Computed values

Y6GaTe3Se2 in C2/m, temperature: 300, mass of: Se, mass: 300.0 | Boltzmann equation in r²SCAN+rVV10, with Se's mass set to 300 (remark: without scattering by electrons; metallic, and in good metals electrons carry most of the heat; the lattice part leaves out scattering by electrons, so may be too high) | κL along b at room temperature (r2SCAN, phonon BTE, modified mass for one element): 6.08 W/m·K | c-axis lattice thermal conductivity at room temperature from the Boltzmann transport equation in r2SCAN with the atomic mass of one element altered: 7.22 W/m·K